Simulation summary

## YHf3N4 [P63/mmc], isolated Au solute atom
r²SCAN results
heat of solution of Au: 2.88 eV
heat of solution of Au at saturation: 3.33 eV
change of volume by one atom of Au: 2.7 Å³